| formula | symmetry | case | theory | remark | result |
|---|---|---|---|---|---|
| e + MoClBr4 → Cl + MoBr4+ + 2e (dissociative ionization, gas phase) | - | - | PBE0-D3(BJ)//ωB97X-D3(BJ) | not checked against measurements | 0 K thermochemical limit for the reaction 10.25 eV |
| InGaZnO4 (IGZO) | P2/m, monoclinic | antisite zinc on the indium sublattice, Ga and Zn ordered in rows, charge 0, spin 1/2, on the In site with 6 O at a mean 2.19 Å, about C2h symmetry, nucleus: Zn with 6 O at 2.04 to 2.29 Å, part of the defect, 2.04 Å from the atom with the most spin | PBEsol on HSE06 geometries | - | CQ(⁶⁷Zn) 7.72 MHz; spin-up minus spin-down electron count in the atom's Voronoi cell 0.094 electrons |
| O-vacancy defect near the Hf0.5Zr0.5O2(100) (orthorhombic)/SiO2 (amorphous) interface | - | in orthorhombic Hf0.5Zr0.5O2, 5.7 Å from interface 2, at a mixed 2Hf/1Zr coordinated site | TASK | one site in one model; shallow levels aren't counted; the defect moves or rebonds away from this site | q_stable at EF = E_VBM of orthorhombic Hf0.5Zr0.5O2 2 e; lowest-formation-energy charge state at the CBM of orthorhombic Hf0.5Zr0.5O2 -2 e |
| AlSb (aluminum antimonide) | - | nitrogen on the antimony site, with 1 × 10²⁰ cm⁻³ of charge-neutral defects | HSE06 (partly with r2SCAN force constants) + T-matrix and Boltzmann transport | the same calculation in r2SCAN missed its lab check | phonon thermal conductivity kph at room temperature for a Casimir length of 20 nm 3.94 W/m·K; phonon thermal conductivity kph at room temperature for a Casimir length of 100 nm 7.97 W/m·K; phonon thermal conductivity kph at room temperature for a Casimir length of 1000 nm 16.0 W/m·K |
| gaseous SnMe3(dmp) | - | dmp: 3-dimethylaminopropyl | PBE0-D3(BJ) | - | shortest Sn-C distance, centre to ligand 2.150 Å; maximum centre–ligand Sn–C bond distance 2.164 Å; central-atom-to-ligand Sn-N distance 3.173 Å; q_IAO of the central Sn 1.17 e; Bader partial charge on the Sn centre 1.62 e |
| Ru(0001), with a quarter layer of O in hcp hollows (2×2) | - | etch step *Ru + *OH + HCl(g) → *Ru-Cl + H2O(g) (HCl turning OH into H2O; once the site has reacted with 1 HCl), 1.01 nm² cell | RPBE//r2SCAN+rVV10 | not checked against measurements | E_ads before reaction (negative = bound) 0.07 eV; overall reaction energy, separated reactants to separated products -1.22 eV; overall reaction energy at the most favorable site found, separated reactants to separated products -1.47 eV; reaction energy before product desorption, relative to the separated reactants -1.05 eV |
| In-Ga-Zn oxide (amorphous, 5:1:6 metal atomic ratio) | - | O atom (bonded to 1 In, 1 Ga and 2 Zn; 2.95 Å from the defect) at interstitial H (charge +1; as a hydroxyl; nearest metals Zn at 2.5 Å, Zn at 2.6 Å, In at 2.7 Å, In at 3.0 Å and Zn at 3.3 Å) | HSE06 on r2SCAN geometries | such values missed their lab check; a learned potential made the glass | electric quadrupole coupling constant C_Q of the O-17 nucleus -1.44 MHz |
| H interstitial in amorphous In-W-O (In:W = 14:1) | - | q = -1, O–H group with O–In = 2.10, 2.11 Å and H···O = 1.66 Å to the next O | r2SCAN | a learned potential made the glass; this method's wavenumbers just missed their lab check | harmonic O-H stretching frequency 3023 cm⁻¹; O–H bond length 1.000 Å; net Bader charge of H 0.62 e |
| In-Ga-Zn oxide (amorphous, 1:1:4 metal atomic ratio) | - | O atom (bonded to 1 In, 1 Ga and 2 Zn; to 1 Ga and 2 Zn without the defect; 3.86 Å from the defect) at interstitial H (charge +1; as a hydroxyl; nearest metals Zn at 2.3 Å, Zn at 2.4 Å, Zn at 2.4 Å, In at 2.5 Å and Zn at 2.6 Å) | r2SCAN | such values missed their lab check; a learned potential made the glass; includes a lasting rearrangement of the glass | electric quadrupole coupling constant C_Q of the O-17 nucleus 3.60 MHz; EFG asymmetry parameter η 0.58 |
| isolated Ru adatom on Cu(100) whose top layer contains Cr at a fraction of 1/4 | - | - | PBEsol | a lower site may have been missed; functionals disagree on its spin; the added element's arrangement is assumed | shortest distance to an Cr atom at the most stable adsorption site 2.00 Å; adatom z coordinate at its ground-state site, with the clean surface's topmost atom at z = 0 1.34 Å; net Bader charge at the lowest-energy adsorption site -0.23 e; abs(ms) of the adatom from Hirshfeld partitioning, lowest-energy adsorption site 0.31 μB |
| zinc blende Al0.75Sc0.25N doped with Ti on 12.5% of cation sites, charge-compensated by cation vacancies on 4.17% of cation sites | - | zero stress, one Al28Sc12Ti6N48 special quasirandom structure (SQS) | HSE06 on r2SCAN+rVV10 geometries | this method missed its lab check | theoretical VBM–CBM gap (counting any defect levels) 2.8 eV |
| Mo(110) (clean surface) | - | reaction [C2H5O]* + Mo(cht)(CO)3 → [C2H5O]Mo(cht)(CO)2* + CO (Mo(cht)(CO)3 = tricarbonyl(cycloheptatriene)molybdenum) at a full inhibitor layer of ethanol (bound by EtOH → C2H5O* + ½ H2; 5.9 per nm²), less one molecule per cell,, supercell area of 1.54 nm² | rev-vdW-DF2//r2SCAN+rVV10 | not checked against measurements; the reference layer relaxed to a lower form; the separated products may be too high | overall reaction energy, separated reactants to separated products 1.19 eV |
| 5-layer stack of WSe2 in AbA BcB CaC BcB CaC stacking | - | stacking notation starts at the bottom, capitals mark anions | r2SCAN+rVV10 | not checked against measurements | conduction band minimum at 0.56 of the way along Γ–K relative to the top vacuum level -3.843 eV; layer-resolved CBM weight (layer 1, numbered bottom to top) 16 %; layer-resolved CBM weight (layer 2, numbered bottom to top) 29 %; layer-resolved CBM weight (layer 3, numbered bottom to top) 26 %; layer-resolved CBM weight (layer 4, numbered bottom to top) 22 %; layer-resolved CBM weight (layer 5, numbered bottom to top) 6 % |
| Rh (rhodium metal) | Fm-3m, cubic | fully relaxed (111)[11-2] shear deformation | r2SCAN | - | ρv² of the slowest elastic wave under 12.2% shear strain 28.5 GPa |
| cyclo[CH(CH3)CH2CH2CH2CH2] adsorbed on Sc/Si-terminated ScSi(010) (axes c < a < b) | - | - | detailed balance with unit sticking on r2SCAN+rVV10//rev-vdW-DF2 | the same calculation in rev-vdW-DF2 missed its lab check on binding energies | log10(kd/s⁻¹) for desorption at 200 °C 10.1; log10(kd/s⁻¹) for desorption at 300 °C 11.3; log10(kd/s⁻¹) for desorption at 400 °C 12.1 |
| Langmuir–Hinshelwood step H* + Ti(CH3CH(CH3)O)(NH2)* → CH3CH(CH3)OH* + Ti(NH2)* on TiN(100) (N/Ti-terminated) | - | - | harmonic transition-state theory on rev-vdW-DF2 | this method missed its lab check on barriers | log₁₀(k1/s⁻¹), forward step, per site with θ = 1 for each adsorbed reactant, T = 200 °C -13.2; log₁₀(k1/s⁻¹), forward step, per site with θ = 1 for each adsorbed reactant, T = 300 °C -8.6; log₁₀(k1/s⁻¹), forward step, per site with θ = 1 for each adsorbed reactant, T = 400 °C -5.3; lg(k_rev/s⁻¹) at 300 °C, site-normalised, unit coverages 10.0 |